Calculated properties

## gas-phase dissociative ionization e⁻ + AlHMe → AlH⁺ + CH3 + 2 e⁻
B2GP-PLYP-D3(BJ)//ωB97X-D3(BJ) results
remark: not checked against measurements
thermodynamic threshold energy at 0 K: 10.05 eV

## the gas-phase dissociative ionization e⁻ + InMe2(CH2tBu) → InMe(CH2tBu) + CH3⁺ + 2 e⁻
r2SCAN-D4//ωB97X-D3(BJ) results
remark: not checked against measurements
thermodynamic threshold energy at 0 K: 12.58 eV

## gas-phase electron-impact dissociative ionization e + CHBrI → CBrI⁺ + H + 2e
ωB97M-V//ωB97X-D3(BJ) results
remark: not checked against measurements
thermodynamic threshold energy at 0 K: 12.30 eV

## gas-phase dissociative electron attachment e⁻ + LaCl2(NHMe) → LaCl(NHMe) + Cl⁻
ωB97M-V//ωB97X-D3(BJ) results
remark: not checked against measurements
thermodynamic threshold energy at 0 K: 1.92 eV

## the gas-phase ion-pair formation e⁻ + BH2(SiH3) → BH2⁺ + SiH3⁻ + e⁻
r2SCAN-D4//ωB97X-D3(BJ) results
remark: not checked against measurements
thermodynamic threshold energy at 0 K: 10.68 eV

## the gas-phase ion-pair formation e⁻ + SnMe3Cl → SnMe3⁺ + Cl⁻ + e⁻
PBE0-D3(BJ)//ωB97X-D3(BJ) results
remark: not checked against measurements
thermodynamic threshold energy at 0 K: 7.00 eV

## electron ionization of gaseous Si5H12 with neutral loss of Si(SiH3)3 to leave SiH3⁺ and 2 free electrons
B2GP-PLYP-D3(BJ)//ωB97X-D3(BJ) results
remark: not checked against measurements
thermodynamic threshold energy at 0 K: 11.12 eV

## the gas-phase dissociative ionization e⁻ + ZnEt → Zn⁺ + C2H5 + 2 e⁻
B2GP-PLYP-D3(BJ)//ωB97X-D3(BJ) results
remark: not checked against measurements
thermodynamic threshold energy at 0 K: 9.71 eV